Simulation summary

At the SevenNet-l3i5+D3(BJ) (machine-learned potential) level, Ba incorporated on the Sr sublattice in monoclinic BiScSr2O6 (P2_1/c) (substitution level 1/8) shows a substitution energy of 0.32 eV.
At the rev-vdW-DF2 level, Pb substituting for Ta in TaW (P4/nmm) (1 in 16) (remark: doubtful: it includes the strain energy of another functional's geometry) shows a substitution energy of 3.09 eV.
At the DFT (PBEsol) level, Rh incorporated on the Co sublattice (site 1 of 2) in orthorhombic Al4CuNiCo2 (Pmm2) (substitution level 1/8) shows a substitution energy of -0.88 eV.
At the r2SCAN meta-GGA level, substitutional Rh in rhombohedral Bi (substitution level 1/32) shows a substitution energy of 0.99 eV.
At the DFT (PBEsol) level, B incorporated on the Si sublattice in beta-Mg2SiO4 (substitution level 1/4) shows a substitution energy of 4.40 eV.
According to r2SCAN meta-GGA, Ni substituting for Pd (5-fold site) in MgPd4Sn2 (R-3m) (1 in 16) has a substitution energy of 0.98 eV.
According to DFT (PBEsol), Ga incorporated on the C sublattice in 3R β-CuCNS (substitution level 1/8) has a substitution energy of 1.76 eV.
At the HSE06 hybrid DFT level, Al incorporated on the Cu sublattice in chalcopyrite GaCuTe2 (substitution level 1/8) (remark: doubtful: it includes the strain energy of another functional's geometry) shows a substitution energy of 2.10 eV.
According to PET-OMAD-S (machine-learned potential), Nb incorporated on the Al sublattice in L12 Al3Ti (substitution level 1/24) has a substitution energy of -0.06 eV.
According to r2SCAN meta-GGA, Ag incorporated on the Hg sublattice in monoclinic ZnHgCdS3 (P2_1) (substitution level 1/6) has a substitution energy of 1.01 eV.
According to r2SCAN meta-GGA, Zn incorporated on the Cd sublattice (site 3 of 3) in triclinic CdPbS2 (P1) (substitution level 1/6) (remark: doubtful: it includes the strain energy of another functional's geometry) has a substitution energy of 0.33 eV.
At the r²SCAN+SOC level, Sc incorporated on the Hf sublattice in monoclinic InTiHf2C (P2/m) (substitution level 1/12) (remark: doubtful: it includes the strain energy of another functional's geometry) shows a substitution energy of -0.51 eV.
According to r2SCAN meta-GGA, Pt incorporated on the Ni sublattice (12-fold site) in tetragonal Ni9CeSi2 (I4_1/amd) (substitution level 1/18) has a substitution energy of -0.63 eV.
At the DFT (PBEsol) level, Be substituting for Pd in pyrite-type PdN2 (Pa-3) (1 in 8) (remark: doubtful) shows a substitution energy of -0.52 eV.
According to N12, Hf substituting for Ti in TiCu2Al (Fm-3m) (1 in 8) has a substitution energy of -0.08 eV.
According to GAM, Y substituting for Sr in Sr2SnO4 (P42/ncm) (1 in 8) (remark: doubtful: it includes the strain energy of another functional's geometry) has a substitution energy of -0.05 eV.
According to r2SCAN meta-GGA, P substituting for Ge (next to 4 Si) in GeSi3 (Pm) (1 in 8) has a substitution energy of 0.23 eV.
According to DFT (PBEsol), Hg substituting for Al in MgCu6Al (P-6m2) (1 in 6) has a substitution energy of 1.14 eV.
According to DFT (PBEsol), Bi incorporated on the Ge sublattice in trigonal Ti3Zr3Ge2Si (P31m) (substitution level 1/12) has a substitution energy of 1.26 eV.
According to optPBE-vdW, Te substituting for S (next to 1 Ag and 3 In) in AgInS2 (Pmn21) (1 in 16) (remark: doubtful: it includes the strain energy of another functional's geometry) has a substitution energy of 0.61 eV.
At the r²SCAN+SOC level, Ag incorporated on the Cu sublattice (next to 4 Al, 1 Cu and 3 Ni) in rhombohedral Al2Cu3Ni3 (R3m) (substitution level 1/12) (remark: doubtful: it includes the strain energy of another functional's geometry) shows a substitution energy of 0.90 eV.
According to DFT (PBEsol), In incorporated on the Te sublattice in beta-TeO3 (substitution level 1/8) has a substitution energy of 3.85 eV.
According to PET-OMAD-S (machine-learned potential), N incorporated on the Se sublattice (site 1 of 2) in 4Hb-TaSe2 (substitution level 1/24) (remark: doubtful: it includes the strain energy of another functional's geometry) has a substitution energy of 0.00 eV.
At the r²SCAN+rVV10 level, Ni incorporated on the Ge sublattice in ZnGeO3 ilmenite (substitution level 1/8) shows a substitution energy of 2.85 eV.
According to HSE06 hybrid DFT, Bi incorporated on the Nb sublattice in β-Nb2C (P-31m) (substitution level 1/18) has a substitution energy of 4.91 eV.
At the r²SCAN+rVV10 level, Ga substituting for Mn in YCuMnTe3 (Cmcm) (1 in 6) shows a substitution energy of 0.61 eV.
According to DFT-LDA, Tl incorporated on the In sublattice in tetragonal InAg3Mg4 (P4/mmm) (substitution level 1/4) (remark: doubtful: it includes the strain energy of another functional's geometry) has a substitution energy of 0.10 eV.
At the r2SCAN meta-GGA level, Ge substituting for B (site 2 of 4) in B3P2As (Pmm2) (1 in 12) shows a substitution energy of 2.90 eV.
At the PET-OMAD-S (machine-learned potential) level, Bi incorporated on the Sn sublattice (next to 2 Ge and 2 Sn) in monoclinic Sn2Ge3 (C2) (substitution level 1/12) shows a substitution energy of 0.52 eV.
At the r²SCAN+D3(BJ)+SOC level, Al incorporated on the Cd sublattice in tetragonal CdBeSi2As4 (I-4) (substitution level 1/4) shows a substitution energy of 0.25 eV.
According to r2SCAN meta-GGA, Ti incorporated on the vanadium sublattice in trigonal VHf2N3 (P-3m1) (substitution level 1/4) (remark: doubtful) has a substitution energy of -1.75 eV.
According to r²SCAN+rVV10, Pt substituting for Co in HfCo2Al5 (I4/mmm) (1 in 8) (remark: doubtful: it includes the strain energy of another functional's geometry) has a substitution energy of -1.02 eV.